DFT results

Task: estimate the MACE-MPA-0 (machine-learned potential) result for NbVGa$_6$ (C2/m).
Answer: shear modulus (VRH average) 73.50 GPa and Young's modulus (Voigt–Reuss–Hill average) 184.1 GPa

Task: estimate the GGA-PBE result for InAlO$_3$ (P6$_3$/mmc) (+2% biaxial (10$\bar{1}$0) strain at constant perpendicular cell length).
Answer: theoretical energy band gap 1.9 eV

Task: estimate the GGA-PBEsol result for a sheet of Hf2ZrS2Se4 (remark: without LO-TO splitting).
Answer: highest Γ-point phonon frequency 302 cm⁻¹

Q: What does GGA-PBE give for CdMnTe$_2$ (P$\bar{4}$m2)?
A: The cell volume per atom is 33 Å^3/atom.

Q: What does GGA-PBE give for SrBa$_2$F$_6$ (P$\bar{3}$m1)?
A: The elastic tensor component C$_{33}$ is 91.29 GPa, the elastic tensor component C$_{44}$ is 27.91 GPa, the isotropic Poisson ratio (VRH) is 0.295, the longitudinal sound speed in the polycrystalline material is 4.487 km/s, the speed of sound (shear waves, polycrystal) is 2.421 km/s and the Debye temperature from elastic constants is 298.1 K.

Q: What does GGA-PBE give for a 2D sheet of ordered W$_{0.5}$Mo$_{0.5}$O$_3$ (biaxial strain ε$_∥$ = +1.5%)?
A: The avg. NN distance r$_{NN}$ is 1.813 angstrom, the separation of the outermost nuclei along the surface normal is 6.364 angstrom, the d$_{min}$(W–first shell) is 1.689 angstrom and the distance from tungsten to the furthest atom in its first coordination sphere is 1.962 angstrom.

Task: estimate the LDA result for ZrTiS4 (P-3m1) (+1.2% biaxial strain in the (0001) plane).
Answer: lowest zone-centre optic mode frequency (negative when imaginary) 39.19 cm⁻¹

Task: estimate the PET-OMat-S (machine-learned potential) result for Zr$_4$Nb$_2$C$_3$N$_3$ (P3m1).
Answer: shear modulus (VRH average) 149.7 GPa, Young's modulus (Voigt–Reuss–Hill average) 373.0 GPa and relative energy taking the P$\bar{3}$m1 atomic ordering with 33% unlike-species pairs as zero 1.564 meV/atom

Q: What does PET-MAD-S 1.6 (machine-learned potential) give for In4GaAs5 (R3m) (at 2 GPa)?
A: The cell volume per atom is 26 Å^3/atom.

Q: What does GGA-PBEsol give for CsK$_2$ (P6$_3$/mmc) (-2% biaxial strain parallel to (0001))?
A: The density of states within about 0.4 eV of the Fermi energy is 0.686 states/eV per atom and the mean in-plane stress σ$_∥$ (positive = tensile) is -0.320 GPa.

Task: estimate the rigid-ion Morse (force field) result for CrFeO$_3$ (R32).
Answer: cell volume per atom 10 Å^3/atom

Task: estimate the GGA-PBE result for HgBi2 (Fmmm).
Answer: E$_f$ 0.1 eV atom⁻¹